Computed values

Q: What does r2SCAN+rVV10//rev-vdW-DF2 give for an adlayer of Cp on Si-terminated tetragonal MoSi2(112) (1.24 nm² of surface per periodic cell) (remark: not checked against measurements; the surface itself rearranges; a forced packing, past saturation)?
A: The adsorbate formation energy averaged over the layer, 5.6 nm⁻², with chemical potentials set by CH4(g) and H2(g) is 6.70 eV.

Task: estimate the scalar-relativistic LDA result for an isolated neutral In–Lu atom pair (lowest state found, referenced to the free atoms) (remark: not checked against measurements).
Answer: V(r = 1.5 Å) 31.59 eV, V(r = 1.6 Å) 21.09 eV, V(r = 1.8 Å) 9.091 eV, V(r = 2 Å) 3.228 eV, V(r = 2.2 Å) 0.262 eV and V(r = 2.4 Å) -1.212 eV

Task: estimate the B2GP-PLYP-D3(BJ)//ωB97X-D3(BJ) result for the dissociation of an isolated TaF3(NH2) molecule into TaF2(NH2) and F⁻ upon capture of a free electron (remark: not checked against measurements).
Answer: thermochemical threshold at 0 K 2.40 eV

Task: estimate the B2GP-PLYP-D3(BJ)//ωB97X-D3(BJ) result for the gas-phase dissociative ionization e⁻ + SeH(OMe) → SeH⁺ + OCH3 + 2 e⁻ (remark: not checked against measurements).
Answer: thermochemical threshold at 0 K 11.83 eV

Task: estimate the r2SCAN + Boltzmann transport with a constant mean free path result for hexagonal As1 Pd1 Sr1 [P63/mmc] (crystal structure from r2SCAN) (remark: not checked against measurements).
Answer: transverse orbital magnetoresistance Δρ/ρ at Bλ = 100 T nm (averaged over three axes) 0.39 %, transverse orbital magnetoresistance Δρ/ρ at Bλ = 1000 T nm (averaged over three axes) 23 %, longitudinal orbital MR ratio [ρ(B) − ρ(0)]/ρ(0) at Bℓ = 100 T nm, three-axis mean 0.099 % and longitudinal orbital MR ratio [ρ(B) − ρ(0)]/ρ(0) at Bℓ = 1000 T nm, three-axis mean 2.0 %

Q: What does r2SCAN-D4/SMD//B3LYP-D4 with no outer waters give for the aqueous equilibrium [IrCl5(H2O)]²⁻ + Cl⁻ ⇌ [IrCl6]³⁻ + H2O (remark: the same calculation in ωB97M-V/SMD missed its lab check; the method's mean absolute error on like measurements is 8.8 log units)?
A: The log K for binding at 25 °C is -0.8.

Task: estimate the PBEsol on rescaled r2SCAN geometries result for O trapped at a vacancy of Al in tetragonal Al1 Ti1 [P4/mmm] (remark: not checked against measurements; run without spin, though r2SCAN would give the crystal moments).
Answer: log10 of the vacancy concentration per host atom required to trap 50% of the O at 100 °C -19.8, log10 of the vacancy concentration per host atom required to trap 50% of the O at 400 °C -11.4 and log10 of the vacancy concentration per host atom required to trap 50% of the O at 800 °C -7.5

Q: What does LAK on r2SCAN geometries give for heavily doped InAs (F-43m) with 3.12% substitution of As by Te ([Te] = 5.6×10²⁰ cm⁻³) (non-SOC calculation, ordered array of charge-neutral dopants, undoped r2SCAN+rVV10 cell parameters) (remark: not checked against measurements)?
A: The number of free electrons per dopant atom is 1.

Q: What does r2SCAN+rVV10 give for the etch step (*C)3SiF + H(g) → (*C)2SiHF + *C• (H• breaking the Si-C back bond, from the Si side) on 4H-SiC(0001) surface with each topmost Si atom terminated by one F atom (computational cell spanning 0.98 nm² in the surface plane) (remark: not checked against measurements; on the hexagonally stacked one of this polytype's two terraces)?
A: The energy change on adsorption of the intact reactant (negative if bound) is -0.04 eV and the ΔE_rxn from isolated reactants to product is 0.79 eV.

Task: estimate the HSE06-D3//r2SCAN+rVV10 result for hydroxylated monoclinic ZrO2(-111) (4.5 bridging OH per nm²) with adsorbed BF3 (undissociated, 0.75 molecules/nm²) (remark: not checked against measurements; a bond of the surface opens).
Answer: Ead (negative values indicate attraction to the surface) -2.19 eV

Q: What does RPBE//r2SCAN+rVV10 give for the reaction MoO2Cl2 → MoO2Cl* + Cl* (dissociative adsorption) on bare Ti(0001) facet (cell cross-section 1.19 nm² parallel to the surface) (remark: not checked against measurements; its electronic state is in doubt; other bonds change too; r2SCAN+rVV10's magnetism here may be an artefact)?
A: The energy of reaction, from isolated reactants to product is -7.10 eV.

Q: What does DD-PBE0 give for a-Ga-Zn-O (Ga:Zn = 2:1) containing an F_i defect (site where it relaxes to a fluoride ion in charge state -1, F coordinated to two Ga atoms at 1.98 and 2.04 Å, EF at the CBM, relative to ½F2) (remark: a learned potential made the glass; not checked against measurements; one site in one model)?
A: The E^f (q = -1) is -3.90 eV.